DFT results

Q: What does r2SCAN meta-GGA give for a CaNiAl9(11-22) slab (P63/mmc) (non-spin-polarized)?
A: The work function is 4.05 eV.

Task: estimate the r2SCAN+rVV10 result for Ti4TaN4 (I4/m).
Answer: cell volume per atom 10.6 Å^3/atom

Task: estimate the r2SCAN meta-GGA result for Zr4BN3 (Pm-3m).
Answer: density 6.87 g/cc, cohesion energy 7.08 eV/atom and electronic DOS g(E_F) 0.297 per eV per atom

Task: estimate the r2SCAN meta-GGA result for Li5Ni9P7 (P-6).
Answer: formation energy per atom -0.68 eV/atom

Q: What does r2SCAN meta-GGA give for the (010) surface of ZrSnO3 (Pbam)?
A: The semilocal EA is 2.19 eV and the ionization potential (semilocal DFT) is 4.83 eV.

Task: estimate the r2SCAN meta-GGA result for BiMg2O4 (Fd-3m) (no spin).
Answer: cell volume per atom 12.3 Å^3/atom

Task: estimate the r2SCAN meta-GGA result for Fe3Co4Ge (P4/mmm).
Answer: calculated band gap 0.00 eV

Task: estimate the r2SCAN meta-GGA result for a Nb5Mo(310) slab (C2/m).
Answer: surface energy per unit area 2.54 J/m²

Q: What does r2SCAN meta-GGA give for a neutral strontium-site vacancy (V_Sr) in Ba2Sr2Au3 (Cmcm) (μ_Sr at the Sr-rich limit)?
A: The formation enthalpy is 1.37 eV.

Task: estimate the r2SCAN meta-GGA result for a Cr3Si-type V3As(321) slab.
Answer: surface energy per unit area 2.43 J/m²

Q: What does r2SCAN meta-GGA give for Ti3AlH (Pm-3m) (non-spin-polarized)?
A: The cell volume per atom is 13.4 Å^3/atom.

Task: estimate the r2SCAN meta-GGA result for Ni2HfSi (P63/mmc).
Answer: formation energy per atom -0.77 eV/atom